{"formula": "Hf2Nb2Zn", "sg": "I4/mmm", "xc": "PET-OMat-S (machine-learned potential)", "remark": "without LO-TO splitting", "maximum zone-center phonon frequency (no LO-TO splitting) [cm⁻¹]": 217}
{"formula": "LaFe2Ge2", "sg": "I4/mmm", "case": "+0.8% uniaxial strain along [100]", "xc": "MACE-MPA-0 (machine-learned potential)", "remark": "without LO-TO splitting", "maximum zone-center phonon frequency (no LO-TO splitting) [cm⁻¹]": 254}
{"formula": "dihafnium sulfide", "sg": "No. 194", "case": "biaxially strained by +0.75% in the (0001) plane", "xc": "MACE-MPA-0 (machine-learned potential)", "remark": "without LO-TO splitting", "maximum zone-center phonon frequency (no LO-TO splitting) [cm⁻¹]": 277}
{"formula": "RbBaSb", "sg": "P4/nmm", "xc": "DFT (PBEsol)", "remark": "without LO-TO splitting", "maximum zone-center phonon frequency (no LO-TO splitting) [cm⁻¹]": 102}
{"formula": "zinc-blende MgSe", "sg": "F-43m", "case": "at 1.5 GPa", "xc": "DFT-LDA", "remark": "without LO-TO splitting", "maximum zone-center phonon frequency (no LO-TO splitting) [cm⁻¹]": 291}
{"formula": "IrPdO4", "sg": "No. 65", "case": "biaxially strained by +0.75% in the (001) plane", "xc": "DFT (PBEsol)", "remark": "without LO-TO splitting", "maximum zone-center phonon frequency (no LO-TO splitting) [cm⁻¹]": 707}
{"formula": "Au3Sn2Pb", "sg": "R32", "xc": "DFT (PBEsol)", "remark": "without LO-TO splitting", "maximum zone-center phonon frequency (no LO-TO splitting) [cm⁻¹]": 155}
{"formula": "ordered Zn0.5Cd0.5O", "sg": "No. 123", "case": "under uniaxial strain of +2.4% in the [001] direction", "xc": "PBEsol+U", "remark": "without LO-TO splitting", "maximum zone-center phonon frequency (no LO-TO splitting) [cm⁻¹]": 463}
{"formula": "MoRu", "sg": "No. 59", "xc": "DFT (PBEsol)", "remark": "without LO-TO splitting", "maximum zone-center phonon frequency (no LO-TO splitting) [cm⁻¹]": 234}
{"formula": "Ni3Zn3Si", "sg": "No. 166", "xc": "HSE06 hybrid DFT", "remark": "without LO-TO splitting", "maximum zone-center phonon frequency (no LO-TO splitting) [cm⁻¹]": 305}
{"formula": "In3Ga2P4Sb", "sg": "No. 160", "case": "biaxially strained by +1.6% in the (0001) plane", "xc": "DFT (PBEsol)", "remark": "without LO-TO splitting", "maximum zone-center phonon frequency (no LO-TO splitting) [cm⁻¹]": 347}
{"formula": "Cs2PbZn2O4", "sg": "No. 12", "xc": "r2SCAN meta-GGA", "remark": "without LO-TO splitting", "maximum zone-center phonon frequency (no LO-TO splitting) [cm⁻¹]": 487}
{"formula": "CaYB2O6", "sg": "No. 148", "case": "using the BaYB2O6 cell parameters", "xc": "MACE-MPA-0 (machine-learned potential)", "remark": "without LO-TO splitting", "maximum zone-center phonon frequency (no LO-TO splitting) [cm⁻¹]": 1001}
{"formula": "ReFe2Ni", "sg": "No. 123", "case": "at a pressure of 2.5 GPa", "xc": "r2SCAN meta-GGA", "remark": "without LO-TO splitting", "maximum zone-center phonon frequency (no LO-TO splitting) [cm⁻¹]": 280}
{"formula": "PdSi2", "sg": "No. 58", "xc": "HSE06 hybrid DFT", "remark": "without LO-TO splitting", "maximum zone-center phonon frequency (no LO-TO splitting) [cm⁻¹]": 447}
{"formula": "Cd4Co", "sg": "No. 87", "xc": "HSE06 hybrid DFT", "remark": "without LO-TO splitting", "maximum zone-center phonon frequency (no LO-TO splitting) [cm⁻¹]": 196}
{"formula": "Sn2Si2CGe3", "sg": "No. 38", "case": "at a pressure of 4 GPa", "xc": "HSE06 hybrid DFT", "remark": "without LO-TO splitting", "maximum zone-center phonon frequency (no LO-TO splitting) [cm⁻¹]": 566}
{"formula": "CdHg4S3Te2", "sg": "No. 160", "xc": "N12", "remark": "without LO-TO splitting", "maximum zone-center phonon frequency (no LO-TO splitting) [cm⁻¹]": 267}
{"formula": "Sr2AgAuO4", "sg": "No. 12", "xc": "r2SCAN meta-GGA", "remark": "without LO-TO splitting", "maximum zone-center phonon frequency (no LO-TO splitting) [cm⁻¹]": 551}
{"formula": "ScAg3As2O8", "sg": "No. 12", "case": "at a pressure of 6 GPa", "xc": "r2SCAN meta-GGA", "remark": "without LO-TO splitting", "maximum zone-center phonon frequency (no LO-TO splitting) [cm⁻¹]": 879}
{"formula": "Ba2SrO3", "sg": "Immm", "case": "+3% uniaxial strain along [010], other dimensions held", "xc": "DFT (PBEsol)", "remark": "without LO-TO splitting", "maximum zone-center phonon frequency (no LO-TO splitting) [cm⁻¹]": 325}
{"formula": "ZnCd5Se2Te4", "sg": "No. 156", "xc": "PET-OMat-S (machine-learned potential)", "remark": "without LO-TO splitting", "maximum zone-center phonon frequency (no LO-TO splitting) [cm⁻¹]": 179}
{"formula": "La2Au4Zn2GaSn", "sg": "C222", "xc": "PET-MAD-S 1.6 (machine-learned potential)", "remark": "doubtful: it relaxed to a cell whose proportions differ from the given one's by over 8%; without LO-TO splitting", "maximum zone-center phonon frequency (no LO-TO splitting) [cm⁻¹]": 181}
{"formula": "ScBiS2", "sg": "C2/c", "case": "-2.4% uniaxial strain along [010], other dimensions held", "xc": "r2SCAN meta-GGA", "remark": "without LO-TO splitting", "maximum zone-center phonon frequency (no LO-TO splitting) [cm⁻¹]": 367}
{"formula": "AsGa3N4", "sg": "No. 160", "case": "using the InGa3N4 cell parameters", "xc": "DFT (PBEsol)", "remark": "without LO-TO splitting", "maximum zone-center phonon frequency (no LO-TO splitting) [cm⁻¹]": 643}
{"formula": "Mo3Cr", "sg": "No. 71", "xc": "r2SCAN meta-GGA", "remark": "without LO-TO splitting", "maximum zone-center phonon frequency (no LO-TO splitting) [cm⁻¹]": 285}
{"formula": "In2ZrF6", "sg": "No. 12", "xc": "r2SCAN meta-GGA", "remark": "without LO-TO splitting", "maximum zone-center phonon frequency (no LO-TO splitting) [cm⁻¹]": 579}
{"formula": "ordered HgSe0.4Te0.6", "sg": "No. 160", "xc": "DFT (PBEsol)", "remark": "without LO-TO splitting", "maximum zone-center phonon frequency (no LO-TO splitting) [cm⁻¹]": 165}
{"formula": "HfPtSSe3", "sg": "No. 156", "case": "biaxially strained by +4.5% in the (0001) plane", "xc": "rVV10", "remark": "without LO-TO splitting", "maximum zone-center phonon frequency (no LO-TO splitting) [cm⁻¹]": 255}
{"formula": "Sc4Se3STe2", "sg": "No. 5", "case": "biaxially strained by +2% in the (010) plane", "xc": "r2SCAN meta-GGA", "remark": "without LO-TO splitting", "maximum zone-center phonon frequency (no LO-TO splitting) [cm⁻¹]": 286}
{"formula": "LiLaTe2", "sg": "No. 166", "xc": "PET-MAD-S 1.6 (machine-learned potential)", "remark": "without LO-TO splitting", "maximum zone-center phonon frequency (no LO-TO splitting) [cm⁻¹]": 207}
{"formula": "ScAl2N3", "sg": "No. 119", "case": "at a pressure of 2.5 GPa", "xc": "PET-OMAD-S (machine-learned potential)", "remark": "without LO-TO splitting", "maximum zone-center phonon frequency (no LO-TO splitting) [cm⁻¹]": 747}